ZrS<sub>2</sub> in R-3m, biaxially strained by +0.5% in the (0001) plane by rVV10 -> E<sub>strained</sub> − E<sub>unstrained</sub> 0.544 meV atom⁻¹, mean biaxial stress (tension positive) 0.747 GPa
Pb<sub>4</sub>CdSTe<sub>4</sub> in R-3m, biaxially strained by -0.8% in the (0001) plane by DFT (LDA) -> E<sub>strained</sub> − E<sub>unstrained</sub> 0.875 meV atom⁻¹, mean biaxial stress (tension positive) -0.590 GPa